| formula | symmetry | case | method | remark | result |
|---|---|---|---|---|---|
| CH2C adsorbate on Mo5Si3(110), Si-terminated | - | - | r2SCAN+rVV10//rev-vdW-DF2 | the same calculation in rev-vdW-DF2 missed its lab check | formation energy (against CH4(g) and H2(g)) 2.13 eV |
| amorphous In-Ga-Zn oxide (In:Ga:Zn = 10:1:1) | - | In atom (bonded to 5 O; 3.22 Å from the defect) at an O vacancy holding one H (charge +1; as H on metal; the missing O was bonded to 4 In; nearest metals In at 2.2 Å, In at 2.2 Å, In at 2.3 Å, In at 2.3 Å and In at 3.4 Å) | HSE06 on r2SCAN geometries | such values missed their lab check, which had only other elements; a learned potential made the glass | quadrupole coupling C_Q of ¹¹⁵In 203 MHz |
| tBuNHNH2 adsorbed on hydroxylated α-Al2O3(0001), with 15.3 bridging OH per nm² | - | coverage 0.73 per nm², intact | ωB97M-V//r2SCAN+rVV10 | not checked against measurements | adsorption energy (negative if bound) -0.90 eV |
| the gas-phase protolysis Al(CH3)2Cl + HCl → Al(CH3)Cl2 + CH4 | - | - | r2SCAN-D4//ωB97X-D3(BJ) | the same calculation in ωB97M-V missed its lab check on activation energies | activation enthalpy at 298 K (from separated reactants, singlet path) -13.9 kJ/mol |
| Si2Cl6* → SiCl2SiCl3* + Cl* on the Si-terminated NbSi2(10-12) surface | - | - | harmonic transition-state theory on r2SCAN+rVV10//rev-vdW-DF2 | the same calculation in rev-vdW-DF2 missed its lab check on barriers | log10 of the forward rate constant in s⁻¹ (200 °C) 8.0; log10 of the forward rate constant in s⁻¹ (300 °C) 8.7; log10 of the forward rate constant in s⁻¹ (400 °C) 9.2; log10 of the backward rate constant in s⁻¹ (300 °C, per site at unit coverages) -2.8; log10 of the reaction probability per collision from the gas (300 °C) -4.0 |
| zinc-blende InAs | #216 | vanadium incorporated on the In sublattice | DD-RSH-CAM | - | distance from the V atom to its nearest neighbour, As (charge 0) 2.51 Å; displacement of the V atom from the lattice site (charge 0) 0.08 Å |
| monoclinic (P21/c) ZrO2 with Sm on 12.5% of the cation sites and compensating vacancies on 3.12% of the O sites | - | stress-free, one quasi-random Zr28Sm4O62 cell | HSE06 hybrid DFT | not checked against measurements | shortest edge of the pseudocubic cell 5.205 Å; middle edge of the pseudocubic cell 5.239 Å; longest edge of the pseudocubic cell 5.358 Å |
| ordered Sc0.125Al0.875N | #8 | Ru incorporated on the Sc sublattice (Ru_Sc), an ordered alloy | DD-RSH-CAM | - | zero phonon line (hole capture at charge 0) 3.50 eV; relaxation energy (hole capture at charge 0) 0.79 eV; mean phonon energy (hole capture at charge 0) 83 meV; lower bound on the Huang Rhys factor (hole capture at charge 0) 9.5; classical barrier to nonradiative capture (hole capture at charge 0) 2.33 eV; emission peak if radiative (hole capture at charge 0) 2.71 eV |
| W_4/h-BN monolayer | - | lowest heaped or upright form | r2SCAN+rVV10 | - | shortest W-W distance within the cluster 2.22 Å; shortest distance to a surface N atom 2.32 Å; net Bader charge on the cluster 0.53 e; net Hirshfeld spin moment on the cluster 0.0 μB; adhesion energy against the free cluster frozen in this shape (positive if bound) 1.68 eV |
| an O vacancy with added 2 F near the interface of amorphous SiO2 on amorphous InGaZnO4 (model 2) | - | 0.5 Å into the amorphous InGaZnO4 from interface 1 | r2SCAN meta-GGA | one site in one model; includes a wider rearrangement of the stack; a lower structure may be missing; not checked against measurements | passivation reaction energy (negative if exothermic) exchanging atoms with F2 molecules (Fermi level at mid-gap of amorphous InGaZnO4) -7.08 eV; passivation reaction energy (negative if exothermic) from 2 HF, releasing H2 (Fermi level at mid-gap of amorphous InGaZnO4) -1.44 eV |
| amorphous indium gallium zinc oxide with an atomic ratio of In:Ga:Zn = 1:4:1 | - | Zn atom (bonded to 4 O at 1.89 to 2.14 Å), defect-free, quenched sample 1 | HSE06 on r2SCAN geometries | such values missed their lab check; a learned potential made the glass | quadrupole coupling C_Q of ⁶⁷Zn 19.7 MHz |
| the second transition state in the aqueous cleavage of the Si-N bond of Si(OH)2-NH in the ring Si(OH)2NH(SiH2NH)3 (a cluster model of silicon nitride) by HF2⁻ | - | 3 further explicit waters, etchant at 1 mol/L, associative path; at this point: 2 H transfers | B3LYP-D4/C-PCM | - | Si-N distance (bond to the leaving group) 1.730 Å; magnitude of the imaginary frequency 963 cm-1 |